Calculated properties

crystal & space group & system & functional & remark & result \\
\hline
cubic GaLa$_{3}$C & Pm-3m, no. 221 & on the lattice of Gd3GaC & HSE06 & - & minimum optical phonon frequency ω$_{min}$ at the Γ point (imaginary modes negative) -353.6 cm-1 \\
tetragonal SnNi$_{6}$V & P4/mmm, no. 123 & - & PBEsol & - & minimum optical phonon frequency ω$_{min}$ at the Γ point (imaginary modes negative) 121.6 cm-1 \\
tetragonal ZrTe & P4/nmm, no. 129 & +2.4% biaxial strain in the (001) plane & LDA & doubtful & minimum optical phonon frequency ω$_{min}$ at the Γ point (imaginary modes negative) 52.67 cm-1 \\
Cd4SeTe3 & I-42m & - & PBEsol & - & minimum optical phonon frequency ω$_{min}$ at the Γ point (imaginary modes negative) 35.44 cm-1 \\
hexagonal SnScCu & P6$_{3}$mc, no. 186 & - & r²SCAN & - & minimum optical phonon frequency ω$_{min}$ at the Γ point (imaginary modes negative) 99.55 cm-1 \\
tetragonal Au$_{2}$RhSc & P4/mmm, no. 123 & -3% uniaxial strain along [110] & PET-MAD-S 1.6 (machine-learned potential) & - & minimum optical phonon frequency ω$_{min}$ at the Γ point (imaginary modes negative) 92.33 cm-1 \\
rhombohedral ordered Ga$_{0.5}$Al$_{0.5}$P & R-3m, no. 166 & +1% biaxial strain in the (0001) plane & r²SCAN & - & minimum optical phonon frequency ω$_{min}$ at the Γ point (imaginary modes negative) 60.12 cm-1 \\
Cd4Zn2S3Se3 & P3m1 & - & MACE-MPA-0 (machine-learned potential) & - & minimum optical phonon frequency ω$_{min}$ at the Γ point (imaginary modes negative) 22.71 cm-1 \\
orthorhombic SnMg$_{2}$O$_{4}$ & Pbam, no. 55 & - & PBEsol & - & minimum optical phonon frequency ω$_{min}$ at the Γ point (imaginary modes negative) 110.3 cm-1; κ$_{l}$,avg (300 K) 9.333 W/m-K; isotropic average of the lattice thermal conductivity tensor at room temperature in the absence of isotopic disorder 9.494 W/m-K \\
chalcopyrite SnCdAs$_{2}$ & I-42d, no. 122 & +1.6% biaxial strain in the (110) plane, other dimensions held & PBEsol & - & minimum optical phonon frequency ω$_{min}$ at the Γ point (imaginary modes negative) 43.96 cm-1 \\
tetragonal ZnNbSc$_{2}$ & P4/mmm, no. 123 & - & PET-MAD-S 1.6 (machine-learned potential) & - & minimum optical phonon frequency ω$_{min}$ at the Γ point (imaginary modes negative) 121.5 cm-1 \\
rhombohedral Hg$_{2}$Mg$_{2}$Se$_{3}$Te & R3m, no. 160 & +2% biaxial strain in the (11-20) plane, other dimensions held & r²SCAN & - & minimum optical phonon frequency ω$_{min}$ at the Γ point (imaginary modes negative) 19.56 cm-1 \\
hexagonal SnPt & - & +0.75% biaxial strain in the (0001) plane & SG4 & - & minimum optical phonon frequency ω$_{min}$ at the Γ point (imaginary modes negative) 75.01 cm-1 \\
tetragonal LiY$_{2}$Mg & P4mm, no. 99 & - & PBEsol & - & minimum optical phonon frequency ω$_{min}$ at the Γ point (imaginary modes negative) 102.5 cm-1; 300 K lattice-scattering resistivity in the basal plane 87.52 uOhm cm; phonon resistivity ρ$_{ph}$ parallel to c at room temperature 126.9 uOhm cm; dimensionless electron–phonon coupling λ$_{el}$-ph 0.932; electron mean free path λ (300 K) 1.748 nm \\
hexagonal CuSrGe & P6$_{3}$/mmc, no. 194 & +1.6% biaxial strain in the (11-20) plane & BEEF-vdW & - & minimum optical phonon frequency ω$_{min}$ at the Γ point (imaginary modes negative) 61.98 cm-1 \\
hexagonal PdAgH$_{3}$ & P6$_{3}$/mmc, no. 194 & - & MACE-MPA-0 (machine-learned potential) & - & minimum optical phonon frequency ω$_{min}$ at the Γ point (imaginary modes negative) -552.4 cm-1 \\